First-principles data

compound & space group & case & method & result & measured \\
\hline
CdGaCrF5 (cadmium gallium chromium fluoride) & Pmmm & transition: Néel & r2SCAN+U fit to orders, Monte Carlo & T_N from exchange constants fitted to spin-configuration energies 23 K & - \\
BeF2 & I4/mcm & - & r2SCAN+rVV10 & formation enthalpy -3.3 eV per atom & BeF2 (quartz type, P3121): formation enthalpy = -1026.8 kJ/mol (298 K) \\
Li2PdGa intermetallic & F-43m & - & r2SCAN & bulk modulus K 75 GPa & - \\
NaFeSb & P4/nmm & - & r2SCAN+rVV10 & site magnetic moment (max.) 3.06 μB; spontaneous magnetization 0.00 T; energy of the lowest non-ferromagnetic order relative to the ferromagnetic state -227 meV per magnetic atom & - \\